DFT results

- rutile TiO2 with 1 Zn for Ti and 2 Ta for Ti in 16 formula units, lowest arrangement found, stress-free, space group Cm, the ideal rutile cell's axes a ≤ b: r2SCAN+rVV10 (remark: not checked against measurements; the rutile cell can't hold a distortion that may lower it) cell parameter a 4.614 Å, b-axis length 4.614 Å, lattice parameter c 2.972 Å, V_cell/Z 31.64 Å^3
- polar Pca2₁ HfO2 containing Gd on 6.25% of cation sites together with compensating O-site vacancies on 1.56% of O sites, (111) thin film, in-plane biaxial strain -1%, one Hf30Gd2O63 quasirandom supercell, homogeneous ferroelectric switching along the Pbcm path in which O²⁻ penetrates the cation planes: DFT-PBEsol (remark: the same calculation in r2SCAN+rVV10 missed its lab check; real films switch at far lower fields) intrinsic coercive field from the maximum slope of the switching path, forward 18.0 MV/cm, intrinsic coercive field for backward switching, from the steepest slope of the energy path 17.8 MV/cm
- Zn on B's site beside an adatom of H in free-standing monolayer h-BN: rev-vdW-DF2 charge state with the lowest formation energy at midgap E_F 0.00 e
- reaction Sc(Me-amd)2* + H* → Sc(Me-amd)* + HMe-amd* on Sc/Si-terminated ScSi(010) (axes c < a < b), HMe-amd: N,N'-dimethylacetamidine, Me-amd: N,N'-dimethylacetamidinate: r2SCAN+rVV10//rev-vdW-DF2 (remark: the same calculation in rev-vdW-DF2 missed its lab check; the saddle is only one stage's, and another may be higher; DFT didn't follow the whole path) activation energy relative to the separately adsorbed reactants 2.95 eV
- C interstitial near the nitrided SiO2–4H-SiC(11-20) interface, in amorphous SiO2, 5.3 Å from interface 2, coordinated by 1 O and 1 Si in charge state +2 and by 1 O and 2 Si in charge state -1: hybrid DFT (HSE06) (remark: one site in one model; this method missed its lab check) Fermi contact coupling of 17O at the atom carrying the most spin, charge state +1 -30.7 MHz
- amorphous Ga-Zn oxide (Ga:Zn = 2:1), Ga atom (bonded to 4 O; 2.62 Å from the defect) at interstitial H (charge -1; as a hydroxyl; nearest metals Ga at 2.5 Å, Ga at 2.5 Å, Ga at 2.6 Å, Ga at 3.0 Å and Ga at 3.1 Å): DFT (r2SCAN) (remark: not checked against measurements; a learned potential made the glass; metals trap two of the electrons; includes a lasting rearrangement of the glass; without the cell's charged background, about 0.2 eV higher per unit of positive charge; with the core hole its sign may differ) initial-state Ga 1s core-level shift (CLS) from the mean Ga binding energy in the defect-free film -0.14 eV, ΔE_B(Ga 1s, initial state) with respect to the same site in the defect-free cell 0.12 eV
- an extra Mg atom in amorphous silicon oxycarbide with 9% C and no H, charge +2, Fermi level at mid-gap, mean over cells' lowest sites: DFT (r2SCAN) (remark: not checked against measurements; the glass is a bond-switching model) heat of solution relative to bulk Mg 0.00 eV, dissolution energy with respect to a free Mg atom -1.71 eV
- wurtzite zinc monoxide (space group P6_3mc), Cu-Na pair (Cu_Zn–Na_Zn), charge 0, spin 1, about Cs symmetry, nucleus: Na with 4 O at 2.17 to 2.25 Å, part of the defect, 3.17 Å from the atom with the most spin: PBEsol on HSE06 geometries ²³Na NQCC 1.32 MHz, net spin within the atom's Voronoi cell 0.003 electrons
- polar Pca2₁ HfO2 containing Tm on 12.5% of cation sites together with compensating O-site vacancies on 3.12% of O sites, stress-free boundary conditions, one quasirandom Hf28Tm4O62 simulation cell, whole-cell polarization switching that swaps polar and spacer layers: r2SCAN+rVV10 (remark: not checked against measurements) ΔE_sw (switching barrier) 50.3 meV per formula unit, ΔE(reversed − initial), same dopant site occupancy 38.7 meV per formula unit, spontaneous polarization P_s (half the switched charge along c) 44.1 μC cm⁻²
- zinc monoselenide (space group F-43m), Se vacancy in the core of a perfect screw dislocation, b = 1/2⟨110⟩, u = ⟨110⟩, minimum-energy core found, linear defect density of one per 16.0 Å: DFT (r2SCAN) (remark: this method missed its lab check in Si; the core shifts or is rebuilt, so it depends on the defects' spacing) binding energy to the dislocation (positive = attractive) at a Fermi level 0.12 eV above the VBM 1.30 eV, binding energy to the dislocation (positive = attractive) at a Fermi level 1.77 eV above the VBM 1.48 eV
- beryllium-doped GaAlAs2 (P-4m2) containing 6.8×10²⁰ cm⁻³ of substitutional Be_Ga (6.25% of that sublattice), chemically ordered alloy, periodic neutral impurities, r2SCAN lattice of the undoped host, spin-orbit coupling neglected: LAK on r2SCAN geometries (remark: the same calculation in HSE06 missed its lab check) rigid-band optical effective mass of the undoped host along the c axis at the same hole density 0.498 m0, rigid-band in-plane (⊥ c) optical effective mass of the undoped host at the same hole density 0.499 m0
- N on O's site near the interface of amorphous HfO2 on amorphous InGa3Zn2O8, 0.1 Å into the amorphous InGa3Zn2O8 from interface 1, at a site bonded to 2 Hf + 1 In: TASK (remark: one site in one model; the glass itself may hold the carrier; includes a wider rearrangement of the stack; not converged with the cell's size; the same calculation in HSE06 missed its lab check) (+4/+3) charge transition level above the VBM of amorphous InGa3Zn2O8 0.72 eV, (+3/+2) charge transition level above the VBM of amorphous InGa3Zn2O8 2.38 eV, (+2/-1) charge transition level above the VBM of amorphous InGa3Zn2O8 2.25 eV
- baddeleyite (zirconium(IV) oxide), N-F pair (N_O–F_i), charge -1, spin 1/2, on the O site with 3 Zr at a mean 2.09 Å, about C1 symmetry, nucleus: O with 4 Zr at 2.13 to 2.33 Å, 2.67 Å from the atom with the most spin: hybrid DFT (HSE06) (remark: this charge is never the stable one) principal component of A(¹⁷O) with the smallest absolute value -9.28 MHz, oxygen-17 hyperfine interaction tensor eigenvalue with the middle absolute value -9.43 MHz, ¹⁷O A-tensor eigenvalue of largest magnitude -20.9 MHz, core spin-polarisation contribution to A_iso(¹⁷O) 2.80 MHz
- silicon(IV) oxide, recoil event initiated on the silicon sublattice, α-quartz type, PKA coordinated by 4 O, 180-atom supercell, 0 K, recoil direction [-0.06 -0.94 1 0.29], 48° from the direction to a bonded neighbor, impact parameter 1.2 Å with the O atom 1.1 Å ahead, PKA energy 35.7 eV, single trajectory: HSE06 on r2SCAN geometries (remark: not checked against measurements) trajectory's peak potential energy above that of the defect-free crystal 30.81 eV
- tetragonal SrTiO3(001), SrO-ended, hydroxylated and restructured, bearing OH bridged between two Sr as well as lattice OH, with 6.6 HCl nm⁻² adsorbed, 1.21 nm² supercell: r2SCAN+rVV10 (remark: a rebuilt layer, which a real surface needn't reach) mean QTAIM (Bader) atomic charge in the starting surface, surface Sr subsequently bonded to 1 added Cl 1.63 e, post-modification mean Bader charge of surface Sr bound to 1 added Cl 1.64 e, mean interatomic distance, prior to modification, along the Sr–O back bonds that stay intact, for surface Sr binding 1 added Cl 2.610 Å, mean bond distance from surface Sr carrying 1 added Cl to its back-bonded O neighbours, intact bonds, after modification 2.671 Å
- bilayer of α-In2Se3-type In2Te3 (fourfold side up) on α-In2Se3-type In2Te3 (fourfold side down) in AbBcA AcBbA stacking, stacking notation starts at the bottom, capitals mark anions: optB86b-vdW (remark: not checked against measurements; a layer's own planes slip at some shifts, so it may keep its form only by symmetry; sensitive to the choice of valence shells) vertical distance between the nearest atomic planes of adjacent layers 4.063 Å
- interstitial nitrogen just below the silicon-terminated (10-12) surface of NbSi2, weakest-bound N at 9.8 atoms/nm² (10/cell), most stable site at 2.15–4.3 Å depth, others still adsorbed: rev-vdW-DF2 (remark: the layer reconstructs the surface, and other reconstructions may be lower) vibrational wavenumber of N in the frozen host (lowest of its three modes) 416 cm-1, N vib. freq. (fixed host, 2nd highest of 3 modes) 501 cm-1, highest of the three N normal-mode frequencies in a rigid host 841 cm-1
- ordered Hf0.5Zr0.5O2 (space group Pc), Ga-W pair (Ga_Hf–W_Hf), polar orthorhombic phase, Hf and Zr in alternate (001) planes, charge 0, spin 1/2, about C1 symmetry, nucleus: O with 1 W at 1.94 Å, 1 Hf at 2.22 Å and 1 Zr at 2.22 Å, 1.94 Å from the atom with the most spin: PBEsol on HSE06 geometries ¹⁷O Fermi contact term 2.29 MHz, ¹⁷O anisotropic hfi parameter (A∥ − a)/2 -8.37 MHz, C_Q(¹⁷O) 3.31 MHz, net spin within the atom's Voronoi cell 0.065 electrons
- amorphous In-Zn oxide (In:Zn = 2:1), O atom (bonded to 3 In and 1 Zn at 2.07 to 2.20 Å), defect-free, quenched sample 8: r2SCAN with semicore states (remark: such values missed their lab check; a learned potential made the glass) oxygen-17 quadrupolar coupling C_Q 3.22 MHz
- bare monoclinic HfO2(001), F atom (in F4Mo; bonded to Mo; F-Mo 1.80 Å) of reacted MoF6 (split into F4Mo (on Hf and O) and 2 × F (on Hf)), coverage 0.95 per nm²: PBEsol ΔSCF on r2SCAN+rVV10 geometries (remark: not checked against measurements; the surface is metastable, as it has a lower form; other products may be lower; less sure, as electrons probably drifted into a level that the hole pulls down) F 1s core-electron binding energy shift (ΔCEBE) relative to F bound to Mo in an isolated MoF6 molecule -1.39 eV
- Si-O bond cleavage of cluster Si(C6H5)(OH)2-OSiH3 (modelling a low-k film or a silane monolayer) by aqueous H3PO4, 3 extra explicit H2O, [etchant] = 1 M, associative pathway: ωB97M-V/SMD//B3LYP-D4 (remark: this method missed its lab check) electronic energy of the product complex relative to the isolated reactants -50.9 kJ/mol
- molybdenum substituted for aluminum at the symmetrical Σ11 (113)[1-10] tilt boundary in Al3Sc with the L1_2 structure, one solute per 1.11 nm² of boundary area: DFT (r2SCAN) (remark: not checked against measurements) Rice-Wang strengthening energy per solute atom (positive = strengthening, negative = embrittling), solute left at its as-cleaved site 0.82 eV, change in the Griffith work of interfacial separation due to the solute (solute left at the site where cleavage finds it) 0.12 J/m², E(solute at its as-cleaved free-surface site) − E(solute substituted in bulk Al3Sc) 0.67 eV
- near-interfacial nitrogen vacancy in the Si3N4/GaN(1-100) system, 3-coordinated site (all Si) in amorphous Si3N4, 1.3 Å away from interface 2: hybrid DFT (HSE06) (remark: one site in one model; the defect moves or rebonds away from this site) total spin magnetization in charge state +3 0.00 μ_B, shortest Si···Si separation across the vacancy, charge state +3 3.27 Å
- zincblende gallium monophosphide (space group F-43m), Sb incorporated on the Ga sublattice (Sb_Ga), N↑ − N↓ equivalent to 0 μB at q = +2 and 1 μB at q = +1: hybrid DFT (HSE06) (remark: such values missed their lab check) luminescence band width at 0 K for capture of an electron by the defect with charge +2 0.20 eV, 0 K emission peak width (FWHM) for capture of a VBM hole by the +1 charge state 0.20 eV